A neutral N vacancy (V$_{\mathrm{N}}$) (site 4 of 4) in Si$_{2}$GeN$_{4}$ (#11) (28-atom cell) was studied in LDA, where its mean outward relaxation of the nearest neighbours around the defect equals -0.104 angstrom and its maximum displacement of a host atom from its unrelaxed position equals 0.225 angstrom.
Neutral Sb on the As site (Sb$_{\mathrm{As}}$) in In$_{4}$Sb$_{3}$As (#215) (32-atom cell, from the pure elements) was studied in PBE+D3(BJ) (remark: doubtful: it includes the strain energy of another functional's geometry), where its formation enthalpy equals 0.19 eV.
Within PBEsol, the (0 1 0) surface of NbW$_{3}$ (#65) (9.0 Å film) is found to have a density of states within about 0.2 eV of the Fermi energy of 0.756 states/eV per atom.
Within PBE, Sc-site Pb (Pb$_{\mathrm{Sc}}$) in ScPO$_{4}$ (#82) (1 in 4) is found to have a M$_{tot}$ per cell of 1 Bohr magnetons and a maximum local spin moment of 0.120 Bohr magnetons.